amorphous SiO2 with 4.1 OH groups/nm², C atom (in C5H13O2Si; bonded to 3 H and O; one of 2 alike) of the adsorbed product of the step O-H* + Si(nPr)(OMe)3 → O-Si(nPr)(OMe)2* + MeOH, θ = 0.69 nm⁻² | r2SCAN on r2SCAN+rVV10 geometries (remark: one small patch, and a learned potential made the glass; the surface is metastable, as it has a lower form; the product may have lower forms) | Bader atomic charge q(C) in the electronic ground state: 0.46 e | C Bader charge (core-hole state, incl. hole charge): -0.60 e | increase in the adsorbate's Bader electron population with the core hole (an overestimate of the charge transfer): 0.08 | initial-state C 1s CLS range over like atoms (max − min): 0.07 eV
bare Mo(110), C atom (bonded to 2 H, C and Zn) of intact adsorbed ZnEt2, coverage 0.89 per nm² | r2SCAN on r2SCAN+rVV10 geometries (remark: at best metastable, as a reacted form is lower) | Bader atomic charge q(C) in the electronic ground state: -0.28 e | C Bader charge (core-hole state, incl. hole charge): -1.16 e | increase in the adsorbate's Bader electron population with the core hole (an overestimate of the charge transfer): 0.61
amorphous HfO2 with 6.7 OH per nm², C atom (bonded to 3 H and O) of intact adsorbed MeOH, coverage 0.84 per nm² | r2SCAN on r2SCAN+rVV10 geometries (remark: one small patch, and a learned potential made the glass) | Bader atomic charge q(C) in the electronic ground state: 0.42 e | C Bader charge (core-hole state, incl. hole charge): -0.59 e | increase in the adsorbate's Bader electron population with the core hole (an overestimate of the charge transfer): 0.14
amorphous Al2O3 with 7.2 OH per nm², C atom (bonded to 2 H, N and C) of intact adsorbed HNEtMe, coverage 0.90 per nm² | r2SCAN on r2SCAN+rVV10 geometries (remark: one small patch, and a learned potential made the glass; the surface is metastable, as it has a lower form) | Bader atomic charge q(C) in the electronic ground state: 0.34 e | C Bader charge (core-hole state, incl. hole charge): -0.78 e | increase in the adsorbate's Bader electron population with the core hole (an overestimate of the charge transfer): 0.09
clean (111) surface of iridium, C atom (in CO; bonded to O, and to 3 Ir of the surface) of the adsorbed product of the step CoCp(CO)2 → Co(C5H5)(CO)* + CO*, θ = 0.98 nm⁻² | r2SCAN on r2SCAN+rVV10 geometries (remark: the product may have lower forms) | Bader atomic charge q(C) in the electronic ground state: 0.72 e | C Bader charge (core-hole state, incl. hole charge): -0.01 e | increase in the adsorbate's Bader electron population with the core hole (an overestimate of the charge transfer): 1.20
InGaZnO4 (amorphous, bare surface), C atom (in C2H6Al; bonded to 3 H and Al) of reacted AlMe3 (split into C2H6Al (on O and Zn) and CH3 (on In)), θ = 0.86 nm⁻² | r2SCAN on r2SCAN+rVV10 geometries (remark: one small patch, and a learned potential made the glass; other products may be lower) | Bader atomic charge q(C) in the electronic ground state: -0.71 e | C Bader charge (core-hole state, incl. hole charge): -1.37 e | increase in the adsorbate's Bader electron population with the core hole (an overestimate of the charge transfer): 0.11
Si(100)-(2×1), with one H on each dimer atom, C atom (in COS; bonded to O and S, and to Si of the surface) of reacted COS (inserted into a surface Si-Si bond), coverage 0.85 per nm² | r2SCAN on r2SCAN+rVV10 geometries (remark: other products may be lower; less sure, as electrons probably drifted into a level that the hole pulls down) | C Bader charge (core-hole state, incl. hole charge): -0.25 e | increase in the adsorbate's Bader electron population with the core hole (an overestimate of the charge transfer): 0.53
Si-terminated bare CoSi2(111) surface (outermost trilayer Si-Co-Si), C atom (bonded to 2 H, N and C; one of 4 alike) of intact adsorbed Hf(NEtMe)4, θ = 0.91 nm⁻² | r2SCAN on r2SCAN+rVV10 geometries (remark: the hole is probably overscreened in this small cell; a charge-transfer final state, so the main line may lie higher) | C Bader charge (core-hole state, incl. hole charge): -0.70 e | increase in the adsorbate's Bader electron population with the core hole (an overestimate of the charge transfer): 0.62